DFT results

Within r2SCAN, orthorhombic Cs3CuGe4 (space group No. 59) is found to have a conduction-band effective mass of 0.63 mₑ. Within PBEsol+DMFT, FeCo2Ge4 (space group C2/m) is found to have a max. long-lived d moment (PM state) of 0.289 μ_B, a largest instantaneous d-shell magnetic moment of 1.648 μ_B and a ratio of the quasiparticle effective mass to the band mass of 1.569. CH7P7O4 (space group Pc) (at 1.5 GPa) was studied in r2SCAN+D3(BJ) (remark: doubtful), where its conduction-band effective mass equals 2.03 mₑ. hexagonal Swarts reagent (SbF3) (space group No. 194) was studied in HSE06+BSE, where its E_B of the lowest-lying direct exciton equals 0.619 eV, its energy of the lowest optically active exciton equals 5.052 eV, its threshold energy for strong absorption (10 per micrometer) equals 4.811 eV, its reflectance (589 nm) equals 14.62 % and its n(589 nm) equals 2.238. In experiments on SbF3 (Ama2), the refractive index is 1.574 (at 589 nm, least principal value). Ta3WCN2 (space group Imm2) was studied in r2SCAN, where its formation energy per atom equals -0.7 eV/atom. monoclinic CdGeLi2Se3Te (space group No. 8) was studied in TPSSh, where its calculated smallest direct gap equals 1.820 eV. Within r2SCAN, SrTiF6 (space group R-3m) is found to have a θ_D from elastic constants of 346.1 K. Within PBEsol, As4SnS8 (space group F-43m) (at 4.5 GPa) is found to have a calculated smallest direct gap of 1.329 eV. Within PET-OMat-S (machine-learned potential), rhombohedral Cr3NiTa2 (space group No. 166) is found to have a formation energy per atom of -0.1 eV/atom. Within PBEsol, tetragonal AlCrGa2Rh4 (space group No. 123) (pressurized to 12 GPa) is found to have a cell volume per atom of 13 A^3/atom. Within r2SCAN, Ti4InC2O (space group P-6m2) is found to have an elastic constant C33 of 341.9 GPa, an elastic constant C44 of 105.2 GPa, a Poisson's ratio from the Hill-averaged bulk and shear moduli of 0.211, an aggregate compressional wave velocity V_P of 7.692 km/s, a transverse acoustic velocity v_T in polycrystalline form of 4.657 km/s and a θ_D from elastic constants of 661.8 K. Within r2SCAN, Nb12WO33 (space group C2) (+1% biaxial strain in the (100) plane) is found to have a strain energy of 2.188 meV/atom and a mean in-plane stress σ_∥ (positive = tensile) of 2.486 GPa. Tl2Al2Se3S (space group Pm) was studied in TPSSh, where its threshold energy for strong absorption (10 per micrometer) equals 3.487 eV, its reflectance (589 nm) equals 20.63 %, its n(589 nm) equals 2.664, its optical extinction coefficient at a wavelength of 589 nm equals 0.000 and its optical extinction coefficient at a wavelength of 193 nm equals 1.942. Within r2SCAN, orthorhombic Ge2PbSi (space group No. 38) (-0.8% [100] uniaxial strain) is found to have a cell volume per atom of 26 A^3/atom. Within r2SCAN, CHf2S MAX phase (space group No. 194) (biaxially strained by -2% in the (0001) plane) is found to have a calculated bandgap of 0.0 eV. SbNSe (space group P21/c) was studied in rev-vdW-DF2, where its minimum first-shell distance around N equals 1.112 Å and its distance from nitrogen to the furthest atom in its first coordination sphere equals 1.112 Å.